DFT results

[r2SCAN on r2SCAN+rVV10 geometries] adsorbate-free Pd(111), surface Pd atom (bonded to 2 H and 9 Pd; 0.1 Å above the adsorbate-free surface's top heavy atom) beside reacted H2 (split into 2 × H (on Pd)), coverage = 0.95/nm2 (remark: other products may be lower): ground-state Bader charge of Pd = 0.05 e, Bader charge on Pd in the core-hole state, including the charge of the hole = 0.24 e